First-principles data

rev-vdW-DF2 gives the reaction Ru(Me-amd)2(CO)2* → Ru(Me-amd)(CO)2* + Me-amd* on Al-terminated RuAl(100) precovered with 2.5 CH3 per nm² (1.61 nm² cell, Me-amd: N,N'-dimethylacetamidinate) (remark: the barrier may be far too high, as the path may not begin at the reactant's lowest pose; DFT didn't follow the whole path) a TS Ru···N distance (bond cleavage) of 2.19 Å, a modulus of the imaginary harmonic frequency of the transition structure on a rigid slab of 96 cm⁻¹, a transition-state net Bader charge of the adsorbate of -1.90 e and a zero-point energy correction to the forward activation energy of -0.08 eV.